First-principles data

AgScPbO4 in I-4; SevenNet-l3i5 (machine-learned potential); volume: 19.5 Å³ per atom
BaLaPd6Au4 in Immm; PBEsol; elastic Debye temperature: 258.2 K
PbNa2GeSe4 in Cm, no. 8; PBEsol+D3(BJ); theoretical band gap: 1.32 eV
Ni2TaB2 in I4/mmm, no. 139, cell parameters taken from HfNi2B2; LDA; density of states within about 0.2 eV of the Fermi level: 0.630 states/eV per atom
AuCuBa2 in P63/mmc, no. 194, uniaxial [1-100] strain of -1.5%; r²SCAN; mean transverse strain: 0.446 %
SrPbP in P4/nmm, at 3 GPa; r²SCAN (remark: without LO-TO splitting); highest zone-center phonon frequency: 341 cm⁻¹
Hf6ZnAg5 in Cmm2; PBEsol; formation energy: -0.14 eV per atom
Bi2Mn2Sr in I4/mmm, no. 139, at a pressure of 0.5 GPa; PBEsol; volume: 25.6 Å³ per atom